Computed values

r2SCAN meta-GGA run on monoclinic Ta3Nb5P8 [Cm, No. 8], carbon-on-phosphorus substitution (CP) (site 4 of 8), substitution level 1/16 finished: substitutional energy = 2.46 eV